Calculated properties

compound & symmetry & system & theory & remark & ΔE_sub [eV] \\
\hline
HfTeSe4 & - & Br dopant on a Se site (next to 2 Hf and 1 Te) in a sheet, 1 in 24 & DFT-PBEsol & doubtful & -0.03 \\
Sc6RuTe2 & No. 157 & Hf dopant on a Sc site (11-fold site), 1 in 18 & DFT-PBEsol & - & 0.68 \\
SrAu4Sn & F-43m & K substituting for Sr, 1 in 4 & hybrid DFT (HSE06) & doubtful: it includes the strain energy of another functional's geometry & 1.86 \\
LaNi2O4 & No. 15 & Sr dopant on a La site, 1 in 4 & hybrid DFT (HSE06) & doubtful: it includes the strain energy of another functional's geometry & 2.75 \\
Zr3S2Te4 & P3m1 & Hf substituting for Zr (site 2 of 3), 1 in 12 & rev-vdW-DF2 & doubtful: it includes the strain energy of another functional's geometry & 0.17 \\
Ca3PtGa3Sn2 & P31m & Zn substituting for Sn, 1 in 6 & DFT (r2SCAN) & - & 0.69 \\
Ti3Nb2Ge3 & No. 193 & Ta dopant on a Ti site, 1 in 12 & DFT (r2SCAN) & - & 0.78 \\
ZrRhP & No. 62 & Fe dopant on a Rh site, 1 in 8 & hybrid DFT (HSE06) & - & 2.72 \\
Pd5ZnP & No. 123 & As dopant on a P site, 1 in 4 & DFT-PBEsol & - & 0.79 \\
2H-WS2 & P63/mmc & Se substituting for S, 1 in 16 & r2SCAN+D3(BJ) & - & 0.59 \\
AuCr4GaS8 & F-43m & Cd substituting for Au, 1 in 4 & DFT-PBEsol & not the ground state & -0.88 \\
ordered HfS0.5Se1.5 & - & Te dopant on a Se site (site 1 of 3) in a sheet, 1 in 18 & hybrid DFT (HSE06) & - & 0.82 \\
CaTiN2 & No. 59 & P dopant on a N site (6-fold site), 1 in 16 & r2SCAN+D3(BJ) & - & 1.37 \\
La3Se2S & P-3m1 & I substituting for S, 1 in 4 & WC & doubtful: it includes the strain energy of another functional's geometry & 2.42 \\
Li4BaAs2 & No. 166 & Si dopant on an As site, 1 in 14 & N12 & - & 2.43 \\
CrNi7 & No. 123 & vanadium dopant on a Cr site, 1 in 4 & MACE-MPA-0 (machine-learned potential) & - & -0.93 \\
BaLaNi2As2 & No. 164 & Sb dopant on an As site, 1 in 8 & DFT (r2SCAN) & - & 0.64 \\
PZT 50/50 (Pb2ZrTiO6) & No. 160 & Au dopant on a Pb site (site 2 of 2), 1 in 8 & DFT (r2SCAN) & - & 4.32 \\
Mo5B2P & No. 69 & Se dopant on a P site, 1 in 4 & hybrid DFT (HSE06) & - & 2.40 \\
Pd6SnTe2 & P31m & Se substituting for Te, 1 in 12 & DFT-PBEsol & - & 0.12 \\
Y3Sc2Al2N7 & C2/m & O substituting for N (next to 3 Al and 3 Y), 1 in 21 & MACE-MPA-0 (machine-learned potential) & - & -3.20 \\
Au5Sn & R32 & Li substituting for Au (next to 10 Au and 2 Sn), 1 in 20 & SOGGA & doubtful: it includes the strain energy of another functional's geometry & -1.19 \\
Y6NiIn2 & No. 189 & Ta dopant on an Y site (14-fold site), 1 in 18 & DFT (r2SCAN) & - & 1.16 \\
Ga3P2As & No. 156 & Sn dopant on a Ga site (site 2 of 6), 1 in 24 & PBEsol+D3(BJ) & doubtful: it includes the strain energy of another functional's geometry & 1.44 \\
Hf3Te2 & No. 139 & Rh dopant on a Hf site (10-fold site), 1 in 15 & r2SCAN+D3(BJ) & - & 0.56 \\
Al7P5As2 & No. 160 & Ge dopant on an As site (site 1 of 2), 1 in 8 & optB88-vdW & doubtful: it includes the strain energy of another functional's geometry & 1.73 \\
Ga3AlN3As & No. 8 & Zn dopant on an Al site (site 1 of 2), 1 in 4 & DFT (r2SCAN) & - & 1.73 \\
ZrPd6In & No. 123 & Hf dopant on a Zr site, 1 in 4 & DFT (r2SCAN) & - & -0.16 \\
dititanium carbide (Ti2C) & No. 166 & N dopant on a C site, 1 in 12 & DFT (r2SCAN) & - & -1.87 \\
Ag2GeSSe2 & Cmc21 & In substituting for Ge, 1 in 6 & PET-MAD-S 1.6 (machine-learned potential) & - & -0.62 \\
PtNi7Ge5Si3 & Pm & Cu substituting for Ni (site 2 of 7), 1 in 14 & DFT-PBEsol & - & 1.09 \\
MgBiO3 & No. 146 & Li dopant on a Mg site (site 1 of 2), 1 in 8 & r2SCAN+D3(BJ)-ATM & - & 2.91 \\